- otherwise clean Si(001)-2×1, with one Ge atom just under the site, reaction BH2* → BH* + H* (decomposition of an adsorbed fragment; the group's H moves to a surface Si atom that is three or more bonds from its site, and its B atom bonds to a surface Si atom that is two bonds from its site) at the two atoms of one dimer (Si-BH2 and Si-H), 2.36 nm² cell: HSE06-D3(BJ)//r2SCAN+rVV10 (remark: not checked against measurements; the path was followed in a higher electronic state; the surface rearranged as it relaxed) energy change of the reaction -0.46 eV
- Ru(cyclo-C(CH2CH3)CCHCHCH)* → Ru* + cyclo-C(CH2CH3)CCHCHCH* on Ru(10-15): RPBE//rev-vdW-DF2 (remark: this method puts whole depositions too far uphill) energy change of the surface reaction, each species adsorbed on its own 0.30 eV
- elementary step MoOCl2* + * → MoCl2* + O* on Mo(321): RPBE//rev-vdW-DF2 (remark: this method puts whole depositions too far uphill) energy change of the surface reaction, each species adsorbed on its own -0.61 eV
- elementary step CH2CCH* → CH2C* + CH* on Al3Sc(111) with mixed Al/Sc termination: r2SCAN+rVV10//rev-vdW-DF2 (remark: not checked against measurements) energy change of the surface reaction, each species adsorbed on its own 0.22 eV
- a-Si2N2O with mixed termination (1.7 NH2 + 3.4 OH + 3.4 NH per nm²), reaction BuSH → SBu* + H* (by S-H scission, opening one of the surface's Si-N bonds; BuSH = butanethiol), in-plane cell area 1.18 nm²: ωB97M-V//r2SCAN+rVV10 (remark: not checked against measurements; its edge-sharing tetrahedra may be unusually reactive; one patch of a glass that a learned potential made; the slab has a lower form) reaction energy from the separated reactants to the adsorbed products -0.85 eV
- bare A face of GaAs(111) reconstructed with 2×2 periodicity, reaction CBr4(g) → CBr3* + Br* (dissociative adsorption; CBr3 goes to the As atom and Br to the Ga atom) at two bonded surface atoms (bare Ga and bare As), in-plane supercell area 1.66 nm²: r2SCAN+rVV10 (remark: not checked against measurements; other bonds change too) energy change on going from the separated reactants to the product -1.82 eV
- OH-terminated α-Al2O3(0001) with a bridging-OH coverage of 15.3 per nm², reaction O-H* + SiMe3(NMe2) → O-SiMe3* + HNMe2 (first ligand exchange), in-plane supercell area 1.37 nm²: RPBE//r2SCAN+rVV10 (remark: not checked against measurements; the by-product is still bonded) product-complex energy relative to the separated reactants (products adsorbed, not yet desorbed) 3.03 eV
- reaction CH2CCCH2CHC* + O* → CH2CCCHCHC* + OH* on the Ir(211) surface: r2SCAN+rVV10//rev-vdW-DF2 (remark: not checked against measurements) energy change of the surface reaction, each species adsorbed on its own -0.10 eV
- the reaction Ti(CH3)Cl3* + AlCl3* → Ti(CH3)Cl2* + AlCl4* on Al-terminated γ-TiAl(110): RPBE//rev-vdW-DF2 (remark: this method puts whole depositions too far uphill; may include the slab's own magnetism) energy change of the surface reaction, each species adsorbed on its own 0.70 eV
- bare TiN(100), reaction InCp → C5H4In* + H* (by C-H scission, with the H going to the surface's N; InCp = (cyclopentadienyl)indium), 1.16 nm² cell: r2SCAN+rVV10 (remark: not checked against measurements; its electronic state is in doubt) reaction energy from the separated reactants to the adsorbed products 0.18 eV
- amorphous SiC:H with a hydrogen content of 42 at.% (simulation cell Si40C44H60), reaction Si-Si + HCl → Si-Cl + H-Si of one molecule with one Si-Si bond, single representative site, bond length 2.39 Å, nearest neighbors 1 H, 2 C and 1 Si for the attacked Si and 2 C and 2 Si for the leaving Si, whose other bonds lie at 95°, 115° and 130° to the breaking bond: PBE0-D3(BJ) on r2SCAN+rVV10 geometries (remark: the same calculation in r2SCAN+rVV10 missed its lab check on reaction energies; the glass is a bond-switching model) ΔE_rxn (vs. free molecule + empty glass, negative = favourable) 0.42 eV
- the reaction AlCpCl* → AlCl* + (Cp)* on Al/Ni-terminated NiAl(110): RPBE//rev-vdW-DF2 (remark: this method puts whole depositions too far uphill) energy change of the surface reaction, each species adsorbed on its own 0.47 eV
- clean Si(001)-(2×1) surface, εxx = εyy = +1.5%, reaction S (adatom) + Si (top layer) → S (top layer) + Si (adatom) (an adatom's exchange into the top layer), in-plane supercell area 2.44 nm²: HSE06-D3(BJ)//r2SCAN+rVV10 (remark: not checked against measurements; a bare dimer is flat rather than buckled in some state; on this stretched face a flat dimer may be lower) energy change of the reaction 1.31 eV, ΔE_rxn, product at the best site found 1.04 eV
- the reaction CHNH2* → NH2* + CH* on Si-terminated TaSi2(10-12): rev-vdW-DF2 (remark: not checked against measurements; the surface itself rearranges) energy change of the surface reaction, each species adsorbed on its own -1.30 eV
- pristine W(110), reaction WCl5 → WCl5* (between the inhibitors) at a full inhibitor layer of bis(dimethylamino)dimethylsilane (bound by SiMe2(NMe2)2 → SiC4H12N* + C2H6N*; 1.3 per nm²), in-plane cell area 1.48 nm²: rev-vdW-DF2//r2SCAN+rVV10 (remark: not checked against measurements) reaction energy from the separated reactants to the adsorbed products -3.26 eV
- methylated silica glass (SiCOH) with equal numbers of methyl groups and Si atoms (simulation cell Si22C22O33H66), reaction Si-O + H2O → Si-OH + H-O of one molecule with one Si-O bond, for one representative 1.63 Å Si–O bond, attacked Si coordinated by 3 O and 1 C, leaving O by 2 Si, Si–O–Si angle 148°: r2SCAN+rVV10 (remark: this method missed its lab check on reaction energies; the glass is a bond-switching model) ΔE_rxn (vs. free molecule + empty glass, negative = favourable) 0.05 eV
- surface dissociation step CH3C* + * → CH2C* + H* on Ni/Si-terminated NiSi(111): rev-vdW-DF2 (remark: not checked against measurements) energy change of the surface reaction, each species adsorbed on its own -0.26 eV
- Si(100)-(2×1), with one F on each dimer atom, etch step (*Si)2(*SiF)Si• + FNO(g) → (*Si)2(*SiF)SiF + NO(g) (the dangling bond taking F from FNO), 1.18 nm² cell: rev-vdW-DF2//r2SCAN+rVV10 (remark: not checked against measurements; other bonds change too) ΔE (separated reactants → separated products) -2.49 eV, adsorbed product complex energy with respect to the isolated reactants -3.55 eV, E_des of the gaseous product 1.07 eV
- α-cristobalite SiO2(101) with 4.9 Si-H per nm², reaction Si-H* + MoOCl4 → Si-(MoOCl4·H)*, 1.63 nm² cell: optB88-vdW//r2SCAN+rVV10 (remark: not checked against measurements) reaction energy from the separated reactants to the adsorbed products -0.53 eV
- CCHCHCC* dissociation to CHCHC* + C2* on RuAl(100)-Al: rev-vdW-DF2 (remark: not checked against measurements) energy change of the surface reaction, each species adsorbed on its own 0.59 eV
- splitting of surface-bound MoOCl into surface-bound MoO and one chlorine adatom on the (001) face of beta-Mo2N terminated by molybdenum and nitrogen: rev-vdW-DF2 (remark: this method puts whole depositions too far uphill) energy change of the surface reaction, each species adsorbed on its own 0.91 eV
- amorphous Ta2O5 film surface with an areal OH density of 4.7/nm², reaction AcOH → OAc* + H* (by O-H scission; AcOH = acetic acid), in-plane cell area 1.27 nm²: r2SCAN+rVV10 (remark: not checked against measurements; one patch of a glass that a learned potential made; the slab has a lower form) reaction energy from the separated reactants to the adsorbed products -1.27 eV
- reaction CH2NCHC(CH2)O* + O* → CH2C(O)CHNCH* + OH* on the Cu(111) surface: r2SCAN+rVV10//rev-vdW-DF2 (remark: not checked against measurements) energy change of the surface reaction, each species adsorbed on its own 0.22 eV
- otherwise H-covered 4H-SiC(0001) with bilayer steps, reaction SiCl2(g) → SiCl2* (addition to dangling bonds; the Si atom bridges the two sites) at an atom of a step's edge and a top atom bonded to it (bare C and bare Si), 2.62 nm² cell: rev-vdW-DF2//r2SCAN+rVV10 (remark: not checked against measurements) energy change on going from the separated reactants to the product -1.99 eV
- reaction Al(CH3)2(Cp)* → Al(CH3)(Cp)* + CH3* on Al/Co-terminated CoAl(110): rev-vdW-DF2 (remark: this method puts whole depositions too far uphill) energy change of the surface reaction, each species adsorbed on its own -1.40 eV
- H atom transfer from adsorbed CH3NH to the Si-terminated CoSi2(111) surface, leaving CH3N*: r2SCAN+rVV10//rev-vdW-DF2 (remark: not checked against measurements) energy change of the surface reaction, each species adsorbed on its own 0.81 eV
- a-HfO2 with an areal fluorine density of 6.7×10¹⁴ cm⁻², ligand transfer F* + In(CH3)3 → CH3* + InF(CH3)2, which hands CH3 to a top Hf atom (originally bonded to 5 F and 1 O), 1.19 nm² slab cell: rev-vdW-DF2//r2SCAN+rVV10 (remark: not checked against measurements; one patch of a glass that a learned potential made; the ligand ends on another atom; the surface is metastable, as it has a lower form) ΔE_rxn (separated reactants → separated products) 1.20 eV, energy to desorb the gaseous product 1.47 eV
- amorphous Si3N4 with 4.3 NH2 and 4.3 NH per nm², reaction N-H* + Ru(tmm)(CO)3 → N-Ru(CO)3(tmm·H)* (Ru(tmm)(CO)3 = tricarbonyl(trimethylenemethane)ruthenium) at a full inhibitor layer of butanoic acid (bound by nPrCOOH + NH2* → C4H7O2* + NH3; 4.3 per nm²), 1.16 nm² cell: HSE06-D3(BJ)//r2SCAN+rVV10 (remark: not checked against measurements; its edge-sharing tetrahedra may be unusually reactive; one patch of a glass that a learned potential made; the slab has a lower form) reaction energy from the separated reactants to the adsorbed products 1.90 eV
- CCHCHCHC(a) → CHCHCHC(a) + C(a) on Rh(111) precovered with 6.0 × 10¹⁴ O atoms/cm², slab cell with a surface area of 1.01 nm²: r2SCAN+rVV10//rev-vdW-DF2 (remark: not checked against measurements; the slab's lower magnetic state isn't used) energy change of the surface reaction, each species adsorbed on its own 0.84 eV
- the reaction Cu(CH3C(O)CHC(CH2)O)(acac)* → Cu(acac)* + CH3C(O)CHC(CH2)O* on Al-terminated θ-CuAl2(001), acac: acetylacetonate: r2SCAN+rVV10//rev-vdW-DF2 (remark: this method puts whole depositions too far uphill; the surface itself rearranges; a bond is so stretched that an adsorbate may be little more than its pieces) energy change of the surface reaction, each species adsorbed on its own -1.03 eV
- cleavage of the Co–CH3N(CH2)CH2CH2N(CH3)CH3 bond in adsorbed Co(CH3N(CH2)CH2CH2N(CH3)CH3)Cl2, yielding CoCl2* + CH3N(CH2)CH2CH2N(CH3)CH3*, on Co/Si-terminated CoSi(100): rev-vdW-DF2 (remark: this method puts whole depositions too far uphill) energy change of the surface reaction, each species adsorbed on its own -0.36 eV
- dissociation of Al(N(CH3)2)3F* into Al(N(CH3)2)2F* and N(CH3)2* on Al/Rh-terminated RhAl(110): RPBE//rev-vdW-DF2 (remark: this method puts whole depositions too far uphill) energy change of the surface reaction, each species adsorbed on its own -0.83 eV